{"compound": "Fe in place of Ti at the 180° domain wall on (100) in tetragonal BaTiO3", "system": "with a and b clamped to SrTiO3, charge -1, defect at (0.5, 0.5, 0.5) of the non-polar parent's cell, one defect per 65 Å² of wall, wall moving held flat", "method": "r²SCAN+rVV10", "remark": "not checked against measurements", "energy barrier for moving the defect-free domain wall over the same wall area [eV]": 0.296}
{"compound": "elementary step CH4* + * → CH3* + H* on Co(0001)", "method": "optB88-vdW//rev-vdW-DF2", "remark": "the same calculation in rev-vdW-DF2 missed its lab check", "forward barrier Ea,fwd, referenced to the adsorbed reactant [eV]": 0.98, "saddle-point energy with respect to the gaseous reactant [eV]": 0.81}